When Nb2WSi3Ge3 (space group C2) is calculated with r²SCAN, the bulk modulus K is 181 GPa.
We ran GGA-PBEsol on Np₄S₃O (space group Pm-3m) and found that its bulk modulus K is 115 GPa.
We ran SevenNet-l3i5 (machine-learned potential) on Sc₂Pt₃Sn (space group P-3m1) and found that its bulk modulus K is 138 GPa.
When ordered In₀.₂₅Ga₀.₂₅Al₀.₅P₀.₅Sb₀.₅ (space group Cm) is calculated with PET-OMAD-S (machine-learned potential), the bulk modulus K is 59 GPa.
We ran MACE-MPA-0 (machine-learned potential) on Cr3W3Os2S8 (space group P1) and found that its bulk modulus K is 110 GPa.
We ran GGA-PBEsol on Cd5SSe4 (space group I-4) and found that its bulk modulus K is 54 GPa.
We ran r²SCAN on Sc₂Co₃RhSn₂ (space group Fmmm) and found that its bulk modulus K is 138 GPa.
When Ni₂AgCuIn₈ (space group P422) is calculated with GGA-PBEsol, the bulk modulus K is 82 GPa.
We ran GGA-PBEsol on Hg3S2Te (space group Cc) and found that its bulk modulus K is 53 GPa.
We ran r²SCAN on Fe₄Co₃PtNi₂ (space group P4mm) and found that its bulk modulus K is 202 GPa.
We ran SevenNet-l3i5 (machine-learned potential) on Pd4Pt4Sn (space group I4/mmm) and found that its bulk modulus K is 186 GPa.
When YAgS2 (space group P3m1) is calculated with HSE, the bulk modulus K is 62 GPa.